DFT results

With r²SCAN, we obtain for KHP2O6 [#1] a crystal density of 2.37 g/cm³ and an E_coh of 4.88 eV per atom.
With r2SCAN+U, we obtain for chromium titanium oxide (CrTiO4) [#47] a crystal density of 4.52 g/cm³, an E_compound − E_competing phases of 45 meV atom⁻¹ and a DOS(EF) of 0.23 per eV per atom.
Calculations on roquesite (copper indium sulfide) with r²SCAN yield a bulk modulus of 74 GPa. In the lab, it shows a bulk modulus of 71.1 GPa (chalcopyrite).
Calculations on the U-Pd-Ga compound U4Pd7Ga6 [#229] with PBE yield a calculated band gap Eg of 0.00 eV.
Calculations on NbOBrF2 [#8] with r2SCAN+rVV10 yield a calculated monolayer Eg,dir − Eg of 0.11 eV, an isolated-layer ionization energy IE (work function if metallic) of 8.00 eV, a vacuum-level shift from one side of a freestanding layer to the other of 0.58 eV, a calculated Eg(monolayer) − Eg(bulk) of -0.03 eV and a net magnetic moment per unit area of a freestanding monolayer of 0 μB per nm².
Calculations on lithium thorium rhenium oxide (Li2ThRe2O7) [#139] with r²SCAN yield a heat of formation of -2.18 eV per atom.
With r²SCAN, we obtain for sodium hexafluorophosphate [#163] a crystal density of 2.83 g/cm³, an E_compound − E_competing phases of -124 meV atom⁻¹ and an E_coh of 4.17 eV per atom. Experimentally, NaPF6 (cubic, Fm-3m) has a density of 2.505 g/cm³.
With r²SCAN, we obtain for the La-Ti-Al compound La2TiAl3 [#166] a calculated band gap Eg of 0.00 eV.
With r2SCAN+rVV10, we obtain for Li2Ti2WOF14 [#88] a V/N of 12.5 Å^3/atom.
With r2SCAN+U, we obtain for hafnium vanadium fluoride (Hf2VF10) [#47] a net magnetization of 0.00 Bohr magnetons per atom.
Calculations on Ge(TeO3)2 [#14] with PBE yield a crystal density of 4.92 g/cm³, an E_compound − E_competing phases of -11 meV atom⁻¹ and an E_coh of 4.23 eV per atom.
With r²SCAN, we obtain for the La-Rh-Tl compound LaRhTl2 [#63] a V/N of 24.4 Å^3/atom.
With PBE, we obtain for K3MnS4 [Fmm2] a heat of formation of -0.91 eV per atom.
With HSE06, we obtain for BaGaSiH [P63/mmc] a calculated band gap Eg of 0.45 eV.
Calculations on cesium chromium telluride (Cs3Cr3Te4) [#176] with r2SCAN+rVV10 yield a heat of formation of -0.72 eV per atom.
Calculations on Cs2KAlAs2 [Ibam] with r2SCAN+rVV10 yield a heat of formation of -0.70 eV per atom.
Calculations on RbSbO2 [#15] with PBEsol yield a net magnetization of 0.00 Bohr magnetons per atom.
With r²SCAN, we obtain for tantalum iron boride (TaFeB) [#189] (treated as non-magnetic) a heat of formation of -0.50 eV per atom.
With PBE, we obtain for lanthanum nickel silicide (LaNi4Si) [#65] a net magnetization of 0.00 Bohr magnetons per atom.
Calculations on manganese technetium bromide (MnTcBr6) [#149] (double counting: following, kelvin: 600) with PBEsol+DMFT at 600 K, paramagnetic yield a paramagnetic DFT+DMFT gap of 1.5 eV, a largest long-time local moment (z component, paramagnetic DMFT) of 4.8 Bohr magnetons and a largest single-axis instantaneous local moment from dynamical mean-field theory of 4.83 Bohr magnetons.
Calculations on rubidium lutetium chloride (Rb2LuCl5) [#5] with PBE yield a net magnetization of 0.00 Bohr magnetons per atom.
Calculations on NaCrVF6 [R3] with PET-OMat, harmonic (on a structure that the potential relaxed and DFT didn't) yield a frequency of the softest zone-centre optic mode with a machine-learning interatomic potential (negative when imaginary) of -79 cm⁻¹, a highest zone-centre mode wavenumber from an ML force field neglecting LO/TO splitting of 568 cm⁻¹, a phonon ω_min over cell-doubling q (ML potential, < 0 if imaginary) of -81 cm⁻¹, an imaginary soft-mode frequency from an ML potential (most negative value, 0 if none) of -81 cm⁻¹ and a maximum phonon frequency (machine-learning potential) of 584 cm⁻¹.
Calculations on barium vanadium ruthenium hydride (BaVRuH6) [#43] with r²SCAN yield a heat of formation of -0.33 eV per atom.
With PBE, we obtain for the Dy-Au-In compound DyAu6In [#25] (treated as non-magnetic) a shear modulus of elasticity of 18 GPa and a Young's modulus of 52 GPa.